First-principles data

| Compound | Symmetry | Case | Theory | Remark | Result |
|---|---|---|---|---|---|
| amorphous 10:1:1 indium-gallium-zinc oxide | - | O atom (bonded to 4 In; to 3 In without the defect; 2.79 Å from the defect) at an O vacancy holding two H (charge 0; as two H on metals; the missing O was bonded to 2 Ga and 1 Zn; nearest metals Ga at 1.6 Å, Ga at 2.1 Å, Zn at 2.1 Å, Ga at 3.2 Å and In at 3.5 Å) | LAK on r2SCAN geometries | such values missed their lab check; a learned potential made the glass; includes a lasting rearrangement of the glass | ¹⁷O quadrupole coupling constant (C_Q) 2.27 MHz |
| NH₂/NH₃-terminated GaN(0001) (3:1, one ligand on every top Ga) after HF adsorption at 7.6 nm⁻² | - | in-plane supercell area: 1.05 nm2 | r2SCAN+rVV10 | the polar slab has an unscreened field | initial mean Bader charge on lifted surface N with 1 bonds to added H -1.31 e; mean net Bader charge after modification, lifted surface N atoms bonded to 1 added H atoms -1.14 e |
| amorphous 4:1:1 indium-gallium-zinc oxide | - | In atom (bonded to 6 O; 3.82 Å from the defect) at interstitial H (charge +1; as a hydroxyl; nearest metals Ga at 2.6 Å, In at 2.6 Å, In at 2.8 Å, In at 3.0 Å and In at 3.3 Å) | LAK on r2SCAN geometries | such values missed their lab check, which had only other elements; a learned potential made the glass; the structure isn't a minimum in HSE06; includes a lasting rearrangement of the glass | QCC C_Q for In-115 271 MHz |
| β-Si₃N₄(0001) surface with 6.0 NH₂ and 6.0 NH groups per nm² | - | N atom (in Cl2H3N2Si; bonded to 2 H and N; accepting an H bond from N, donating an H bond to N) of the adsorbed product of the step N-SiCl3* + N2H4 → N-SiCl2(NHNH2)* + HCl (earlier: SiCl4 binds at N-H and loses Cl as HCl), surface concentration Γ = 0.67 nm⁻² | r2SCAN on r2SCAN+rVV10 geometries | the product may have lower forms | ground-state QTAIM charge of N -0.80 e; Bader charge on core-ionised N, counting the hole's positive charge -0.92 e; ΔN_Bader of the adsorbate (core-hole state minus ground state, overestimates charge transfer) 0.12 |
| an extra Fe atom in hydrogenated amorphous silicon nitride (SiN:H) with 20% H | - | mean over cells' lowest sites | DD-PBE0 on r2SCAN geometries | not checked against measurements; the glass is a bond-switching model; this method may prefer other sites; the guest binds to a flaw of the glass in some cells | (0/−1) charge transition level above the VBM 4.29 eV |
| clean rutile SnO₂ (110) surface | - | ordered monolayer of the carboxylic acid C12H24O3 (R-COOH → RCOO* + H*, R = 11-hydroxyundecyl, H* on a surface anion) | BEEF-vdW on rev-vdW-DF2 geometries | not checked against measurements; sensitive to the slab's thickness; a small difference, which magnifies errors; at one density or more, not every molecule is bonded to the surface; at one density or more, protons moved, so the layer isn't quite the equation's product | differential reaction energy per molecule from 3.11 to 4.66 molecules/nm² (negative = favorable) -1.2 eV |
| bare Ge(001)-2×1 surface | - | reaction AsH2C(CH3)3(g) → AsHC(CH3)3* + H* (dissociative adsorption; AsHC(CH3)3 goes to the Ge atom and H to the Sn atom) at neighbouring atoms of two dimers in one row (bare Ge and bare Sn), 2.56 nm² simulation cell | r2SCAN+rVV10 | - | interatomic distance of the newly created As-Ge bond in the reaction product 2.46 angstrom; interatomic distance of the newly created H-Sn bond in the reaction product 1.72 angstrom |
| α-cristobalite SiO₂(101) with 4.9 Q³ silanols/nm² | - | Si atom (in a molecule with no bond to the surface; bonded to 3 O and C) of intact adsorbed Si(nPr)(OMe)3, surface concentration Γ = 0.61 nm⁻² | r2SCAN ΔSCF on r2SCAN+rVV10 geometries | its lab check passed, but had no case like this | Si 2p3/2 BE (vs. E_vac of the adsorbate-free surface, one-point calibration to experiment) 108.09 eV; Si 2p3/2 binding energy shift relative to the substrate peak -0.55 eV; initial-state contribution to the Si 2p3/2 core-level shift relative to the substrate peak -0.38 eV; core-hole screening contribution to the Si 2p3/2 BE shift relative to the substrate signal -0.17 eV |
| the reaction TiCp2* → Ti(cyclo[CCHCHCHCH])(Cp)* + H* on Si/Ti-terminated Ti5Si3(0001) | - | - | harmonic transition-state theory on r2SCAN+rVV10//rev-vdW-DF2 | the same calculation in rev-vdW-DF2 missed its lab check on barriers; run without spin, with rev-vdW-DF2's change with spin added; the program warned about an electronic state; an adsorbate's ring lies on the surface, and has nearly left its metal | log10 of the site-normalized backward rate constant in s⁻¹ at unit coverages, 300 °C -3.5 |
| unsupported 6-cation-layer Hf₀.₅Zr₀.₅O₂ (101) slab cleaved from the tetragonal P42/nmc phase | - | indexed on a 3.6 × 3.6 × 5.2 Å cell, Hf and Zr in alternate planes, with 2 H2O taken up on each face, doped with 2 Gd for Hf and 1 O vacancy per 45 Å² cell, dopants in the second cation layer at the face with the higher vacuum level before doping | one-shot HSE06 on r2SCAN+rVV10 orbitals and geometries | not checked against measurements; includes a lasting rearrangement of the host; includes a move of the O vacancy to the surface | energy to dissolve cubic bixbyite Gd₂O₃ in the host and precipitate monoclinic HfO₂ -0.432 eV per Gd |
| orthorhombic titanium disilicide | #63 | vacancy-mediated migration of rhodium, on the Ti site, paired with a V_Ti, axes a < c < b, rich limits from the pure elements or spontaneous vacancy formation, competing phases ignored | optB86b-vdW on r2SCAN geometries | the same calculation in r2SCAN missed its lab check; diffusion in real samples may be far faster | activation energy for diffusion including vacancy formation in the titanium-rich limit 6.68 eV; activation energy for diffusion including vacancy formation in the silicon-rich limit 4.99 eV |
| a-InZnO (In:Zn = 2:1) | - | O atom (bonded to 2 In and 2 Zn at 1.96 to 2.33 Å), defect-free, melt-quenched sample 4 | r2SCAN meta-GGA | such values missed their lab check; a learned potential made the glass; the sign means little, as η is near 1 | ¹⁷O quadrupole coupling constant (C_Q) 1.66 MHz; EFG tensor asymmetry 0.90 |